At the r2SCAN meta-GGA level, C on Si's site next to a vacancy of O in alpha-quartz SiO2 (space group P3221) (charge +2) (remark: such values missed their lab check; an unsure alignment) shows an initial-state O 1s binding-energy shift from the perfect crystal (one atom 2.3 Å from the defect's centre) of 1.82 eV, an initial-state Si 2p binding-energy shift from the perfect crystal (one atom 2.4 Å from the defect's centre) of 2.35 eV, an initial-state O 1s binding-energy shift from the perfect crystal (mean over 2 atoms 2.5 Å from the defect's centre) of 1.88 eV, an initial-state O 1s binding-energy shift from the perfect crystal (one atom 2.8 Å from the defect's centre) of 3.70 eV, an initial-state O 1s binding-energy shift from the perfect crystal (one atom 3.0 Å from the defect's centre) of 3.77 eV and an initial-state O 1s binding-energy shift from the perfect crystal (one atom 3.4 Å from the defect's centre) of 3.57 eV.